DFT results

compound, space group, case, theory, remark, result
Cu3Sn, P63/mmc, "Ir(Sn) center, 1 in 6", MS-B86bl, -, density of states within about 0.4 eV of the Fermi energy 0.351 states/eV per atom
Ta3V2C5, C2/m, -, DFT (PBEsol), -, density of states within about 0.4 eV of the Fermi energy 0.381 states/eV per atom
Fe7Co5PdNi, P4mm, -, rMS-RPBEl, -, density of states within about 0.4 eV of the Fermi energy 0.680 states/eV per atom; spin polarization near the Fermi level -59.23 %; largest on-site spin moment 3.017 μB
Mg3RuPd2Ge3, P-62m, -, SOGGA, -, density of states within about 0.4 eV of the Fermi energy 0.427 states/eV per atom
Y8SiSe3S4, R-3m, "Cl substituting for Se, 1 in 6", DFT (PBEsol), -, density of states within about 0.4 eV of the Fermi energy 0.378 states/eV per atom
blue gold (AuIn2), -, "vanadium substitutional on Au, 1 in 8", r2SCAN meta-GGA, -, density of states within about 0.4 eV of the Fermi energy 0.389 states/eV per atom; spin polarization near the Fermi level 7.39 %; total spin magnetic moment of the cell 3.283 μB; largest on-site spin moment 2.795 μB
Fe2CoAl, Pmmm, "Si(Al) center, 1 in 8", r2SCAN meta-GGA, -, density of states within about 0.4 eV of the Fermi energy 0.653 states/eV per atom; spin polarization near the Fermi level -31.40 %; total spin magnetic moment of the cell 45.94 μB; largest on-site spin moment 2.744 μB
ZrMo3S6Te2, P3m1, "neutral Mo vacancy (site 3 of 3), 36-atom cell", rev-vdW-DF2, -, density of states within about 0.4 eV of the Fermi energy 0.391 states/eV per atom
Ni2SnAs, Pmmn, -, HSE06 hybrid DFT, -, density of states within about 0.4 eV of the Fermi energy 0.332 states/eV per atom
CoWP2, P63/mmc, -, SCAN, -, density of states within about 0.4 eV of the Fermi energy 0.389 states/eV per atom
Ta2Nb3CN4, P-6m2, "Mo(Nb) center (site 2 of 2), 1 in 12", r2SCAN+rVV10, -, density of states within about 0.4 eV of the Fermi energy 0.237 states/eV per atom
Ti3Sn, Pm-3m, -, HISS, -, density of states within about 0.4 eV of the Fermi energy 0.771 states/eV per atom
Ta8CuN9, R3m, close pair, HSE06 hybrid DFT, -, density of states within about 0.4 eV of the Fermi energy 0.196 states/eV per atom
HfOsP, P31m, "As(P) center (next to 6 Hf and 3 Os), 1 in 9", SCAN+rVV10, -, density of states within about 0.4 eV of the Fermi energy 0.418 states/eV per atom
Y2HfIr3, P4/mmm, -, DFT (PBEsol), doubtful, density of states within about 0.4 eV of the Fermi energy 0.461 states/eV per atom
MgIn7, Fm-3m, "Al(Mg) center, 1 in 4", HISS, doubtful, density of states within about 0.4 eV of the Fermi energy 0.467 states/eV per atom